Calculated properties

DD-PBE0 on HSE06 geometries gives a nearest-neighbor Va_{C}–Va_{Si} pair in 3C-SiC (3C polytype, charge +1, spin 3/2, about C3v symmetry, nucleus: C with 4 Si at 1.88 to 1.89 Å, 2.92 Å from the atom with the most spin, mean of 6 alike) (remark: a state with opposed spins is lower; not HSE06's ground state) a carbon-13 contact hyperfine coupling of 5.58 MHz, a dipolar part of the ¹³C hyperfine interaction, (A∥ − A_iso)/2 of 1.62 MHz and a spin-up minus spin-down electron count in the atom's Voronoi cell of 0.043 electrons.